First-principles data

r²SCAN with HSE06 band edges gives Rh at the Al position in alpha-Al₂O₃ [R3̄c] (remark: further charges may be stable) a transition level above valence band (0/-1) of 5.58 eV, a transition level below conduction band (0/-1) of 2.51 eV, a transition level above valence band (-1/-2) of 6.34 eV, a transition level below conduction band (-1/-2) of 1.75 eV, a transition level above valence band (-2/-4) of 7.80 eV and a transition level below conduction band (-2/-4) of 0.29 eV. DFT-HSE06 predicts that a native O interstitial in ScKO₂ [R3̄m] has a transition level above valence band (+1/0) of 0.82 eV, a transition level below conduction band (+1/0) of 4.54 eV, a transition level above valence band (0/-2) of 3.50 eV and a transition level below conduction band (0/-2) of 1.87 eV. r²SCAN+rVV10 with HSE06 band edges gives vanadium at the Ge position in GeSe₂ [Fdd2] (16b site (0.12, 0.14, -0.02)) a transition level above valence band (+1/0) of 0.56 eV, a transition level below conduction band (+1/0) of 1.92 eV, a transition level above valence band (0/-1) of 1.60 eV and a transition level below conduction band (0/-1) of 0.88 eV. r²SCAN+rVV10 with HSE06 band edges predicts that interstitial Sb in GaAlSb2 [I-42d] has a transition level above valence band (+1/0) of 0.54 eV, a transition level below conduction band (+1/0) of 0.88 eV, a transition level above valence band (0/-1) of 0.58 eV and a transition level below conduction band (0/-1) of 0.83 eV.